* indium(001)/molybdenum disulfide monolayer contact: r²SCAN+rVV10 with HSE06 band edges (remark: this method failed a lab check: a barrier's change between two contacts, against spectra) electron barrier 0.357 eV, hole barrier 1.72 eV
* P-42m AgIn5Se8(001) on C2/m Ga2O3(100): r²SCAN+rVV10 with HSE06 band edges valence offset (film less substrate) 1.98 eV, conduction offset (film less substrate) -1.01 eV
* hexagonal zirconium(10-11) contact to rhombohedral germanium telluride (11-20): r²SCAN+rVV10 with HSE06 band edges (remark: this method failed a lab check: a barrier's change between two metals on one substrate) electron barrier 0.332 eV
* Pnma NiSi(111) on P-4m2 InGaP2(100) [zincblende (110)], fit 2: r²SCAN+rVV10 shortest distance across 2.15 Å, interface dipole -0.115 eV